Crystal & Case & Theory & Remark & Result \\
\hline
wurtzite-structure AlN containing 16.7 at.% zinc and 16.7 at.% titanium relative to total cations & (0001) film at +3% biaxial strain, one quasi-random Al32Zn8Ti8N48 cell, lowest unconstrained path found for polarization reversal in 48 formula units & HSE06 on r²SCAN+rVV10 geometries & - & calculated bandgap energy (at the transition state) 1.95 eV \\
tetragonal (P42/nmc) Hf0.5Zr0.5O2 with Mg on 6.25% of the cation sites and Nb on 12.5% of the cation sites & stress-free, one quasi-random Hf13Zr13Nb4Mg2O64 cell & DFT-LDA & not checked against measurements; the tetragonal cell is distorted, and is tetragonal only on average & calculated bandgap energy (counting any defect levels) 3.06 eV \\
polar orthorhombic (Pca21) HfO$_{2}$ with Sc on 6.25% of the cation sites and V on 6.25% of the cation sites & stress-free, one quasi-random Hf28Sc2V2O64 cell & HSE06 on r²SCAN+rVV10 geometries & not checked against measurements & calculated bandgap energy (counting any defect levels) 3.13 eV \\
polar orthorhombic (Pca21) ZrO$_{2}$ with Mg on 6.25% of the cation sites and Mo on 6.25% of the cation sites & stress-free, one quasi-random Zr28Mg2Mo2O64 cell, lowest unconstrained path found for polarization reversal in 32 formula units & HSE06 on r²SCAN+rVV10 geometries & the saddle is unconfirmed & calculated bandgap energy (at the transition state) 3.38 eV \\
antipolar Pbca HfO$_{2}$ co-doped with 3.12% Al on the cation sublattice and 1.56% H on the anion sublattice & stress-free, one quasi-random Hf31AlO63H cell & HSE06 on r²SCAN+rVV10 geometries & not checked against measurements & calculated bandgap energy (counting any defect levels) 5.91 eV \\
barium-doped HfO$_{2}$ in the polar Pca2_1 phase, Ba on 6.25% of cation sites with compensating V_O on 3.12% of O sites & (111) film at 0% biaxial strain, one quasi-random Hf30Ba2O62 cell & r²SCAN+rVV10 & not checked against measurements & calculated bandgap energy (counting any defect levels) 4.37 eV \\
polar orthorhombic (Pca21) Hf0.75Zr0.25O2 with Al on 6.25% of the cation sites and compensating vacancies on 1.56% of the O sites & stress-free, one quasi-random Hf23Zr7Al2O63 cell, uniform polarization reversal through the tetragonal structure & HSE06 on r²SCAN+rVV10 geometries & the tetragonal structure is distorted & calculated bandgap energy (at the transition state) 5.29 eV \\
defective CaTiO$_{3}$ in the perovskite structure with 1 Ca vacancy and 1 Ti-site W per 8 f.u. & lowest arrangement found, stress-free, space group P1 & DD-PBE0 on r²SCAN+rVV10 geometries & not checked against measurements & calculated bandgap energy 3.51 eV \\